r2SCAN gives hexagonal Bi4 Rh6 Sr1 in No. 187 a ρ_calc of 11.65 g/cc, a decomposition energy (negative if stable) of 61 meV/atom, an atomisation energy per atom of 4.19 eV per atom and an electronic DOS g(E_F) of 0.51 per eV per atom.